formula, space group, theory, result
Y₂Pd₂Al, C2/c, r2SCAN, unscreened plasma energy of free electrons 3.07 eV; least unscreened plasma energy over polarisations 2.45 eV; lowest plasmon 12.53 eV; plasmonic quality −ε1/ε2 at 633 nm 0.66; sunlight absorbed by an opaque piece 37 %; daylight through a 10 nm film 36 %
Ti₄Ru₃Pt, Pmmm, r2SCAN, states at the Fermi level 0.81 per eV per atom
GdNi₂GeSi, I4mm, r2SCAN, field gradient Vzz (Gd) -1.57 ×10²¹ V/m²; field gradient's asymmetry (Gd) 0.00; quadrupole coupling size (Gd) 48.2 MHz; highest NQR line (Gd) 24.1 MHz; field gradient Vzz (Ni) -0.33 ×10²¹ V/m²; field gradient's asymmetry (Ni) 0.74
Sr2RuPtIn4, Amm2, r2SCAN, volume 24.6 Å³ per atom